Within r²SCAN, orthorhombic NiGe in Pnma, #62 is found to have an energy of formation of -0.26 eV/atom. Experimentally, TiCaO3 (Pnma) has a formation enthalpy of -1660.6 kJ/mol (298 K). TiCaO3 in R-3, #148 was studied in r²SCAN+U, where its energy of formation equals -3.41 eV/atom. Sb2AsSe in Cm, #8 was studied in r²SCAN+rVV10, where its energy of formation equals -0.01 eV/atom. Within r²SCAN, InCd14Na in Amm2, #38 is found to have an energy of formation of -0.01 eV/atom. Al2Ba3Ge3 in P-62m, #189 was studied in vdW-DF3-opt2, where its energy of formation equals -0.53 eV/atom. Cu2Si in P6_3/mmc, #194 was studied in r²SCAN, where its energy of formation equals 0.12 eV/atom. Within PBE0, MgLuF5 in P2_1/c, #14 is found to have an energy of formation of -3.95 eV/atom. Within HSE06, TaNS in R-3m, #166 is found to have an energy of formation of -1.15 eV/atom. Rh3CrO6 in Pc, #7 was studied in r²SCAN, where its energy of formation equals -1.25 eV/atom. Within r²SCAN+U, K4ZnMnV4O14 in P-4 is found to have an energy of formation of -2.36 eV/atom. NbSnAlO6 in P4_2nm, #102 was studied in r²SCAN, where its energy of formation equals -2.64 eV/atom. Within PBEsol, Rh4SrB4 in Cmmm, #65 is found to have an energy of formation of -0.36 eV/atom. GaZn2PN4 in I-4, #82 was studied in r²SCANh, where its energy of formation equals -0.62 eV/atom. BaCuO4 in P-1, #2 was studied in r²SCAN+U, where its energy of formation equals -1.32 eV/atom. Zn4H2SCl4 in P3m1, #156 was studied in HSE06, where its energy of formation equals -0.87 eV/atom. Within r²SCAN, Sc3IrSe3 in Pm-3m is found to have an energy of formation of -1.33 eV/atom. Sc3LiAs2TeS in R3m, #160 was studied in r²SCAN, where its energy of formation equals -1.62 eV/atom. Within r²SCAN, PtLa2BaO5 in P4/mbm, #127 is found to have an energy of formation of -2.90 eV/atom. TaHg2BiF6 in C2/m, #12 was studied in r²SCAN+rVV10, where its energy of formation equals -2.34 eV/atom. Within r²SCAN+rVV10, Ti4MgS7 in P-3m1, #164 is found to have an energy of formation of -1.53 eV/atom. LiNbTcN3 in P63mc was studied in r²SCAN, where its energy of formation equals -0.66 eV/atom. Nb2Hf4O13 in Ima2, #46 was studied in r²SCAN, where its energy of formation equals -3.43 eV/atom. Within r²SCAN, In4S3 in C2/m, #12 is found to have an energy of formation of -0.57 eV/atom. Ti3HgO7 in Cc, #9 was studied in HSE06, where its energy of formation equals -2.58 eV/atom.